Calculated properties

Q: What does SevenNet-l3i5 (machine-learned potential) give for Cs2LiFeCl6 in #225 (remark: not the ground state)?
A: The lowest q = 0 optical phonon frequency ν_opt (minus sign if imaginary) is 50.01 1/cm.

Task: estimate the PBEsol result for FeMnAl2 in #123.
Answer: lowest q = 0 optical phonon frequency ν_opt (minus sign if imaginary) 215.9 1/cm

Q: What does r²SCAN+D3(BJ) give for C4H6O in #15?
A: The lowest q = 0 optical phonon frequency ν_opt (minus sign if imaginary) is 47.26 1/cm.

Q: What does MACE-MPA-0 (machine-learned potential) give for Ni7Ag2 in #189?
A: The lowest q = 0 optical phonon frequency ν_opt (minus sign if imaginary) is 36.48 1/cm.